{"formula": "WC-type MoN(11-20) slab", "case": "5.7 Å film", "xc": "DFT-PBEsol", "surface energy γ [J/m²]": 2.21}